DFT results

ordered Ge0.5Si0.5O2 (space group F-43m)
functional: HSE06
calculated band gap E_g: 5.93 eV

Al3 As1 P2 (space group P3m1), +3.38% shear strain between [11-20] and [1-100]
functional: GW (G₀W₀@PBE)
calculated band gap E_g: 1.82 eV

cubic PbTiO3 (space group Pm-3m), at 10 GPa
functional: PBE+SOC
calculated band gap E_g: 1.50 eV

Pd1 Pt1 Te4 (space group P2_1/c), +2.4% uniaxial strain along [001]
functional: PBEsol
calculated band gap E_g: 0.00 eV

Ag1 Sb2 Sn2 (space group P-3m1), at 2 GPa
functional: LDA
calculated band gap E_g: 0.00 eV

HfPtS4, sheet
functional: PBEsol
calculated band gap E_g: 0.83 eV

K1 La1 O6 Ti2 (space group Amm2)
functional: TPSS
calculated band gap E_g: 2.11 eV

Al1 La2 O6 Y1 (space group R-3)
functional: HSE06
calculated band gap E_g: 6.30 eV